Simulation summary

According to MN15-L, beta-V2Mg2O7 has a computed E_g^dir of 3.634 eV.